Fe3Al2Si (P-3m1) (biaxially strained by -1% in the (0001) plane) was studied in DFT-PBEsol, where its lattice constant a equals 3.914 Å, its lattice constant c equals 4.882 Å, its density equals 6.400 g/cm³, its mean distance to the nearest neighbour equals 2.386 Å, its shortest distance from Si to its first shell of neighbours equals 2.382 Å and its longest distance from Si to its first shell of neighbours equals 2.441 Å.
Within DFT-PBE, Mg2Ni3B (P4_332) is found to have a lattice constant a of 6.539 Å.
Within hybrid DFT (HSE06), In4GaP3As2 (Imm2) (biaxially strained by -1% in the (001) plane) is found to have a lattice constant a of 4.122 Å, a lattice constant b of 20.70 Å, a lattice constant c of 5.934 Å, a density of 5.063 g/cm³, a mean distance to the nearest neighbour of 2.496 Å and a shortest distance from Ga to its first shell of neighbours of 2.376 Å.
Ba2CuAgSb2 (P-6m2) was studied in DFT (r2SCAN), where its lattice constant a equals 4.745 Å, its lattice constant c equals 9.433 Å, its density equals 6.226 g/cm³, its mean distance to the nearest neighbour equals 3.027 Å, its shortest distance from Ag to its first shell of neighbours equals 2.740 Å and its longest distance from Ag to its first shell of neighbours equals 2.740 Å.
Within DFT (r2SCAN), KAuCdSe2 (P2/c) is found to have a lattice constant a of 7.223 Å, a lattice constant b of 5.598 Å, a lattice constant c of 7.392 Å, a density of 5.825 g/cm³, a mean distance to the nearest neighbour of 2.666 Å and a β of the conventional cell of 105.0 °.
C6H4F8N2O6 (P-1) (-0.5% uniaxial strain along [100]) was studied in HSE06+D3, where its lattice constant a equals 4.993 Å, its lattice constant b equals 6.344 Å, its lattice constant c equals 8.986 Å, its density equals 2.096 g/cm³, its mean distance to the nearest neighbour equals 1.260 Å and its shortest distance from O to its first shell of neighbours equals 1.199 Å.
Experiment gives NS2 (phase not stated) at ambient pressure a density of 2.21 g/cm³. Within HSE06+D3, NS2 (P-1) (external pressure of 4.5 GPa) is found to have a lattice constant a of 3.956 Å, a lattice constant b of 4.145 Å, a lattice constant c of 5.922 Å, a density of 2.791 g/cm³, a mean distance to the nearest neighbour of 1.588 Å and a mean distance from the S site to its first shell of neighbours of 1.645 Å.
Within DFT (r2SCAN), Nb2VNi (Ama2) (+1.6% uniaxial strain parallel to [010]) is found to have a lattice constant a of 4.975 Å, a lattice constant b of 7.073 Å, a lattice constant c of 6.881 Å, a density of 8.106 g/cm³, a mean distance to the nearest neighbour of 2.521 Å and a shortest distance from V to its first shell of neighbours of 2.450 Å.